{"formula": "aqueous [Ga(NCS)(H2O)5]²⁺", "case": "octahedral, singlet, ligand bound by 1 N; ligand, in any protonation state: thiocyanate", "xc": "B3LYP-D4/C-PCM with 12 explicit outer waters", "mean bond length from Ga to the ligand's N [Å]": 1.946, "mean bond length from Ga to water [Å]": 2.025, "number of hydrogen bonds donated to the outer waters": 8, "number of hydrogen bonds accepted from the outer waters": 2}